{"compound": "Sr3AlN3", "space_group": "P63/m", "system": "at 300 K", "method": "r²SCAN", "lattice thermal conductivity along the a axis within a single 100 nm grain [W m-1 K-1]": 2.5, "lattice thermal conductivity along the b axis within a single 100 nm grain [W m-1 K-1]": 2.5, "grain-interior phonon thermal conductivity parallel to c at 100 nm grain size [W m-1 K-1]": 4.2}
{"compound": "TiPdF6", "space_group": "R-3", "system": "600 K", "method": "r²SCAN", "lattice thermal conductivity along the a axis within a single 100 nm grain [W m-1 K-1]": 1.9, "lattice thermal conductivity along the b axis within a single 100 nm grain [W m-1 K-1]": 1.9, "grain-interior phonon thermal conductivity parallel to c at 100 nm grain size [W m-1 K-1]": 2.4}
{"compound": "Mg3SrSi2", "space_group": "C2/m", "system": "300 K", "method": "r²SCAN", "remark": "metallic, and in good metals electrons carry most of the heat; the lattice part leaves out scattering by electrons, so may be too high", "lattice thermal conductivity along the a axis within a single 100 nm grain [W m-1 K-1]": 1.6, "lattice thermal conductivity along the b axis within a single 100 nm grain [W m-1 K-1]": 1.9, "grain-interior phonon thermal conductivity parallel to c at 100 nm grain size [W m-1 K-1]": 1.4}
{"compound": "GaInSeS", "space_group": "P-3m1", "system": "300 K", "method": "r2SCAN+rVV10", "lattice thermal conductivity along the a axis within a single 100 nm grain [W m-1 K-1]": 10, "lattice thermal conductivity along the b axis within a single 100 nm grain [W m-1 K-1]": 10, "grain-interior phonon thermal conductivity parallel to c at 100 nm grain size [W m-1 K-1]": 0.69}
{"compound": "V(CO3)2", "space_group": "P21/c", "system": "at 300 K", "method": "r2SCAN+U", "lattice thermal conductivity along the a axis within a single 100 nm grain [W m-1 K-1]": 4.2, "lattice thermal conductivity along the b axis within a single 100 nm grain [W m-1 K-1]": 1.4, "grain-interior phonon thermal conductivity parallel to c at 100 nm grain size [W m-1 K-1]": 3.4}
{"compound": "RuBaSbO6", "space_group": "P312", "system": "300 K", "method": "r²SCAN", "lattice thermal conductivity along the a axis within a single 100 nm grain [W m-1 K-1]": 6.0, "lattice thermal conductivity along the b axis within a single 100 nm grain [W m-1 K-1]": 6.0, "grain-interior phonon thermal conductivity parallel to c at 100 nm grain size [W m-1 K-1]": 2.4}
{"compound": "Mn3Ga2O8", "space_group": "C2/m", "system": "at 300 K", "method": "r2SCAN+U", "lattice thermal conductivity along the a axis within a single 100 nm grain [W m-1 K-1]": 5.5, "lattice thermal conductivity along the b axis within a single 100 nm grain [W m-1 K-1]": 10, "grain-interior phonon thermal conductivity parallel to c at 100 nm grain size [W m-1 K-1]": 5.2}
{"compound": "Y3WO6(BO3)", "space_group": "P63", "system": "at 300 K", "method": "r²SCAN", "lattice thermal conductivity along the a axis within a single 100 nm grain [W m-1 K-1]": 1.7, "lattice thermal conductivity along the b axis within a single 100 nm grain [W m-1 K-1]": 1.7, "grain-interior phonon thermal conductivity parallel to c at 100 nm grain size [W m-1 K-1]": 2.6}
{"compound": "InScBi2O6", "space_group": "R3", "system": "300 K", "method": "r²SCAN", "lattice thermal conductivity along the a axis within a single 100 nm grain [W m-1 K-1]": 2.4, "lattice thermal conductivity along the b axis within a single 100 nm grain [W m-1 K-1]": 2.4, "grain-interior phonon thermal conductivity parallel to c at 100 nm grain size [W m-1 K-1]": 2.1}
{"compound": "YNaSiS4", "space_group": "P21", "system": "300 K", "method": "r²SCAN", "lattice thermal conductivity along the a axis within a single 100 nm grain [W m-1 K-1]": 0.91, "lattice thermal conductivity along the b axis within a single 100 nm grain [W m-1 K-1]": 0.76, "grain-interior phonon thermal conductivity parallel to c at 100 nm grain size [W m-1 K-1]": 0.42}
{"compound": "NdP5", "space_group": "P21/m", "system": "300 K", "method": "r²SCAN", "lattice thermal conductivity along the a axis within a single 100 nm grain [W m-1 K-1]": 2.8, "lattice thermal conductivity along the b axis within a single 100 nm grain [W m-1 K-1]": 4.9, "grain-interior phonon thermal conductivity parallel to c at 100 nm grain size [W m-1 K-1]": 3.7}
{"compound": "CrTlP2O7", "space_group": "P21/c", "system": "300 K", "method": "r2SCAN+U", "lattice thermal conductivity along the a axis within a single 100 nm grain [W m-1 K-1]": 1.2, "lattice thermal conductivity along the b axis within a single 100 nm grain [W m-1 K-1]": 1.2, "grain-interior phonon thermal conductivity parallel to c at 100 nm grain size [W m-1 K-1]": 1.5}